{"compound": "amorphous form of InGaZnO4", "system": "O atom (bonded to 1 In, 1 Ga and 1 Zn at 1.80 to 2.21 Å), pristine structure from quench run 3", "method": "HSE06 on r²SCAN geometries", "remark": "such values missed their lab check; a learned potential made the glass", "¹⁷O C_Q [MHz]": -5.76}
{"compound": "vacancy-compensated Be-doped HfO2 (monoclinic, P21/c) with 3.12% Be on cation sites and 1.56% vacancies on O sites", "system": "epitaxial constraint: polar phase (111), biaxial strain +2%, orientation of lowest energy for this phase, 1 SQS, Hf31BeO63", "method": "r²SCAN+rVV10", "CN_eff(Be)": 3.0, "average first-shell bond length of Be [Å]": 1.560, "CN_eff(Hf)": 6.6, "average first-shell bond length of Hf [Å]": 2.123, "CN_eff(O)": 3.2, "average first-shell bond length of O [Å]": 2.093}
{"compound": "a-In–Ga–Zn–O with cation ratio In:Ga:Zn = 2:1:3", "system": "O atom (bonded to 1 In, 1 Ga and 1 Zn; 3.19 Å from the defect) at an O vacancy (charge +2; the missing O was bonded to 2 In, 1 Ga and 1 Zn; nearest metals In at 2.2 Å, Ga at 2.3 Å, In at 2.3 Å, Zn at 2.9 Å and Zn at 3.4 Å)", "method": "LAK on r²SCAN geometries", "remark": "such values missed their lab check; a learned potential made the glass; includes a lasting rearrangement of the glass", "¹⁷O C_Q [MHz]": 3.43}
{"compound": "the reaction SiF3N(CH3)2* → SiF2N(CH3)2* + F* on Si-terminated tetragonal WSi2(112)", "method": "rev-vdW-DF2", "remark": "the saddle has no imaginary mode on a rigid slab", "silicon-fluorine distance in the activated complex (bond being broken) [Å]": 1.74, "net Bader charge of the adsorbate at the transition state [e]": -0.80, "ΔZPE‡ (forward) [eV]": -0.03}
{"compound": "diamond cubic elemental silicon", "system": "indium-vacancy complex, charge 0, spin 1/2, about C2h symmetry, nucleus: Si with 4 Si at 2.35 to 2.36 Å, 3.91 Å from the atom with the most spin, mean of 4 alike", "method": "HSE06", "remark": "sensitive to the k-mesh; the isotropic part lacks core polarization", "smallest-magnitude principal value of the ²⁹Si hyperfine tensor [MHz]": -6.91, "middle principal silicon-29 HFC value by magnitude [MHz]": -7.22, "²⁹Si principal hyperfine coupling constant of largest magnitude [MHz]": -15.4}
{"compound": "AlCl3 adsorbed on hydroxylated wurtzite ZnO(0001), with 5.6 bridging OH per nm²", "system": "coverage 0.92 per nm², intact", "method": "RPA+rSE@PBEsol//r²SCAN+rVV10", "remark": "not checked against measurements; partly dissociated, with a bond stretched by over 18%; the slab has an unscreened polarization field; counts from the monomer, though the vapour can be largely dimers; at best metastable, as a reacted form is lower in r2SCAN+rVV10; a bond of the surface opens", "adsorbate binding energy Eb (more negative = stronger binding) [eV]": -3.62}
{"compound": "wurtzite gallium mononitride", "space_group": "No. 186", "system": "silicon at the gallium position adjacent to a hydrogen interstitial, q = 0, point group Cs", "method": "PBEsol at r²SCAN's lattice", "hydrogen–silicon bond distance in the defect center [Å]": 1.610}
{"compound": "the gas-phase dissociation Nb(NH2) → Nb + NH2", "method": "B2GP-PLYP-D3(BJ)//ωB97X-D3(BJ)", "remark": "not checked against measurements", "bond strength (BDE, 0 K) [eV]": 3.91}
{"compound": "vapor-phase conversion of SnCl2 and Si2H6 into SnHCl and SiH3SiH2Cl by exchange of ligands", "method": "r²SCAN-D4//ωB97X-D3(BJ)", "remark": "not checked against measurements", "ΔrH(298 K) [kJ mol⁻¹]": 68.8}
{"compound": "monoclinic HfO2", "space_group": "P21/c", "system": "C on O's site next to interstitial H, on the O site with 3 Hf neighbours at a mean 2.08 Å, net spin 0 μB at charge +3 and 1 μB at charge +2, in a metastable form at charge +3", "method": "DD-r²SCAN", "remark": "it has rearranged away from the named sites; one charge is never the lowest (negative U); one vibration describes it poorly; such values missed their lab check", "SHR in charge state +3, from the geometry of charge state +2": 33, "energy of the effective phonon mode at charge +3, 1D configuration coordinate for the +3/+2 transition [meV]": 63, "energy of the effective phonon mode at charge +2, 1D configuration coordinate for the +3/+2 transition [meV]": 40}
{"compound": "NH* adlayer on C49-TiSi2(021) (Si termination, a < c < b)", "system": "1.36 nm² surface supercell", "method": "rev-vdW-DF2", "Φ at 0.7 adsorbates per nm² [eV]": 4.77, "mean net charge per adsorbate from Bader analysis, coverage 0.7 per nm² [e]": -1.29, "Φ at 2.2 adsorbates per nm² [eV]": 4.40, "mean net charge per adsorbate from Bader analysis, coverage 2.2 per nm² [e]": -1.29, "Φ at 3.7 adsorbates per nm² [eV]": 4.15, "mean net charge per adsorbate from Bader analysis, coverage 3.7 per nm² [e]": -1.35}
{"compound": "Re(0001) with 1.0 Br per nm² on its terrace", "system": "etch step *Re + *Br → ReBr(g) (the Re is an adatom, and takes Br from the terrace), 1.05 nm² cell", "method": "RPBE//r²SCAN+rVV10", "remark": "not checked against measurements; the open-shell product is less sure", "ΔE_rxn including desorption of the products [eV]": 5.59, "desorption energy of the volatile product [eV]": 5.40, "energy cost of releasing the gaseous product from its lowest adsorbed form found [eV]": 6.04}
{"compound": "gas-phase Al(O)H fragmenting into AlH and atomic oxygen", "method": "ωB97M-V//ωB97X-D3(BJ)", "remark": "not checked against measurements", "bond strength (BDE, 0 K) [eV]": 5.09}
{"compound": "Σ5 (210)[001] symmetric tilt coincidence-site-lattice boundary in CsCl-type NiAl with Zr occupying the Al site", "system": "solute at the Al site with the most free volume, 1 atom per 0.73 nm²", "method": "r2SCAN", "remark": "not checked against measurements", "ΔE_seg from a substitutional site in bulk NiAl (negative = attractive) [eV]": -1.08}
{"compound": "ferroelectric lithium metatantalate", "space_group": "No. 161", "system": "titanium interstitial", "method": "HSE06", "remark": "a lower state may be missing; the guest may have taken a host atom's site; less sure for a partly filled d or f shell; the host's gap is unsure; this method missed its lab check", "(3+/4+) defect level above the top of the valence band [eV]": 3.67, "(3+/4+) defect level below the bottom of the conduction band [eV]": 1.82, "(0/+) defect level above the top of the valence band [eV]": 5.20, "(0/+) defect level below the bottom of the conduction band [eV]": 0.29}
{"compound": "surface step CHCHO* + O* → CCHO* + OH* on the (321) face of molybdenum", "method": "RPBE//rev-vdW-DF2", "activation energy relative to the separately adsorbed reactants [eV]": 1.29}
{"compound": "alpha-tin(II) oxide", "system": "gallium at the tin position, chemical potentials referenced to the elemental phases", "method": "r²SCAN+rVV10 with HSE06 band edges", "remark": "an unsure finite-size correction; not checked against measurements", "energy of defect formation with the Fermi level at the gap centre [eV]": 0.52, "most stable charge state with the Fermi level at midgap [e]": -1}
{"compound": "short-circuited W(110)/Hf0.5Zr0.5O2(001)/W(110) capacitor with a polar Pca2_1 film", "system": "8 cation planes thick, ordered alloy, bcc W strained to fit the film, abrupt single-domain model, polarization counted from cubic fluorite, with W in place of all the outermost cations and 1 O added for each outermost cation at its top interface, at the bottom electrode", "method": "spin-polarized r²SCAN+rVV10 on geometries relaxed without spin", "remark": "the same calculation in r2SCAN+rVV10 missed its lab check; includes any change in the interface's bonding", "ΔΦB for electrons (P away from electrode − P toward electrode) [eV]": -0.44}
{"compound": "GaN in the zinc blende structure with calcium occupying 12.5% of the cation sites and compensating vacancies at 4.17% of the nitrogen sites", "system": "fully relaxed Ga42Ca6N46 supercell, one special quasi-random structure", "method": "r2SCAN", "remark": "not checked against measurements", "lattice constant a [Å]": 4.587}
{"compound": "SiO2 on strained Si0.75Ge0.25(001), lattice-matched in-plane to Si", "system": "Si dangling bond (backed by two Si and one Ge, a centre of the Pb family) near the interface, 0.9 Å into the Si0.75Ge0.25 from interface 1, total charge 0, reaction: Si-H + H2O → Si-OH + H2", "method": "RPBE", "remark": "one path at one site in one model; an end point may not be fully relaxed; the reactants have a lower arrangement; not checked against measurements", "IS energy vs. isolated neutral passivated site + H2O(g) [eV]": 0.67}
{"compound": "CuAl2", "space_group": "I4/mcm", "system": "interstitial He, most stable site, He next to 2 Al, host Al displaced off the lattice sites, He taken from He gas", "method": "r²SCAN+rVV10 on rescaled r²SCAN geometries", "remark": "not checked against measurements", "E_sol (no ZPE) [eV]": 2.30, "solution energy E_sol with r²SCAN ZPE [eV]": 2.37}
{"compound": "gas-phase dissociative electron attachment e⁻ + Hf(SiMe3)(OMe)3 → Hf(SiMe3)(OMe)2 + OCH3⁻", "method": "r²SCAN-D4//ωB97X-D3(BJ)", "remark": "not checked against measurements", "thermochemical reaction threshold ΔE(0 K) [eV]": 3.90}
{"compound": "wurtzite ZnO with 33.3% Sr on the cation sublattice", "system": "fully relaxed Zn32Sr16O48 supercell, one special quasi-random structure", "method": "r²SCAN+rVV10", "mass per unit volume [g cm⁻³]": 5.265, "effective polar phonon frequency normal to the c axis [cm⁻¹]": 304, "effective polar phonon frequency along c [cm⁻¹]": 240}
{"compound": "full-Heusler LuNi2Sn", "system": "r²SCAN geometry", "method": "LAK + Boltzmann transport with a constant mean free path", "remark": "not checked against measurements", "transverse orbital magnetoresistance Δρ/ρ at Bλ = 100 T nm (averaged over three axes) [%]": 1.3, "transverse orbital magnetoresistance Δρ/ρ at Bλ = 1000 T nm (averaged over three axes) [%]": 33, "orbital LMR at B × MFP = 100 T nm (mean of three axes) [%]": 0.84, "orbital LMR at B × MFP = 1000 T nm (mean of three axes) [%]": 16}
{"compound": "a-In–Ga–Zn–O with cation ratio In:Ga:Zn = 1:3:2", "system": "O atom (bonded to 1 In, 1 Ga and 1 Zn; 2.94 Å from the defect) at interstitial H (charge -1; as H on metal; nearest metals Ga at 1.6 Å, Ga at 2.4 Å, Zn at 2.4 Å, Ga at 2.8 Å and Zn at 2.9 Å)", "method": "LAK on r²SCAN geometries", "remark": "such values missed their lab check; a learned potential made the glass; usually not the lowest form at this charge; includes a lasting rearrangement of the glass", "¹⁷O C_Q [MHz]": 5.01}
{"compound": "TiN (titanium(III) nitride)", "space_group": "No. 225", "system": "diffusion of interstitial oxygen", "method": "RPBE + harmonic transition-state theory on rescaled r²SCAN geometries and vibrations", "remark": "not checked against measurements; most of the impurity would be trapped at vacancies, so a measured diffusivity would be lower", "log10 of the diffusion coefficient in m²/s at 100 °C": -20.2, "log10 of the diffusion coefficient in m²/s at 400 °C": -13.8, "log10 of the diffusion coefficient in m²/s at 800 °C": -10.8, "activation energy for diffusion from the Arrhenius slope at 400 °C [eV]": 1.06, "base-10 logarithm of the Arrhenius prefactor for diffusion in m²/s at 400 °C": -5.9}
{"compound": "a 3-atom Co cluster on Ti(0001)", "system": "lowest form found, unreacted with the surface", "method": "RPBE", "remark": "the same calculation in r2SCAN+rVV10 missed its lab check; the slab's magnetism may be an artefact; its magnetic state differs between methods", "Eb/n relative to isolated adatoms (positive = attractive) [eV]": 0.04, "ΔE for detaching one adatom to infinite separation on the surface [eV]": 0.11, "formation energy per metal atom (reference: bulk metal) [eV]": -0.02, "cluster binding energy per atom with respect to atoms in vacuum (> 0 if bound) [eV]": 4.37}
{"compound": "MoO(NH3)Cl* → MoO(HCl)(NH2)* on the Mo/N-terminated β-Mo2N(001) surface", "method": "optB88-vdW//rev-vdW-DF2", "remark": "the same calculation in rev-vdW-DF2 missed its lab check; only an estimate, as no saddle converged", "ETS − EIS, with the adsorbed reactant as initial state [eV]": 2.62}
{"compound": "hydrolytic Si–N scission mediated by aqueous H3PO4 in a Si(OH)3-NHSi(OH)3 cluster representing silicon nitride", "system": "microsolvated by 3 extra waters, 1 mol/L etchant, associative route", "method": "ωB97M-V/SMD//B3LYP-D4", "remark": "this method missed its lab check; a structure keeps a stray imaginary mode", "electronic energy of TS2 (Si-N bond cleavage and H transfer) relative to the separated reactants [kJ mol⁻¹]": -36.5}
{"compound": "WC (tungsten monocarbide)", "space_group": "No. 187", "system": "freestanding 0.65-nm-diameter nanowire oriented along the [10-10] direction, periodic W8C8 cell of 16 atoms, current parallel to the wire, at 300 K", "method": "RPBE on rescaled r²SCAN geometries", "remark": "not checked against measurements; functionals differ widely on its moments", "ballistic Landauer conductance at μ − EF = -0.2 eV [G₀]": 2.39, "ballistic Landauer conductance at μ − EF = -0.1 eV [G₀]": 0.417, "ballistic Landauer conductance at μ − EF = +0.1 eV [G₀]": 0.428, "ballistic Landauer conductance at μ − EF = +0.2 eV [G₀]": 1.92}
{"compound": "an O vacancy with added N near the interface of amorphous Al2O3 on amorphous SiO2", "system": "0.6 Å into the amorphous Al2O3 from interface 1", "method": "HSE06", "remark": "one site in one model; one charge is only metastable; the glass itself may hold the carrier; an unsure charge correction; this method missed its lab check", "defect level (+3/+2) above EV of a-Al2O3 [eV]": -0.66}
{"compound": "Mg2Ga", "space_group": "P-62c", "system": "r2SCAN structure", "method": "LAK + Boltzmann transport with a constant mean free path", "remark": "not checked against measurements", "transverse orbital magnetoresistance Δρ/ρ at Bλ = 100 T nm (averaged over three axes) [%]": 5.6, "transverse orbital magnetoresistance Δρ/ρ at Bλ = 1000 T nm (averaged over three axes) [%]": 110, "orbital LMR at B × MFP = 100 T nm (mean of three axes) [%]": 2.2, "orbital LMR at B × MFP = 1000 T nm (mean of three axes) [%]": 28}